Computed values

According to PET-MAD-S 1.6 (machine-learned potential), a HfTiSi4(110) slab [F222, no. 22] (t_film = 6.4 Å) has a surface energy of 2.3 J/m².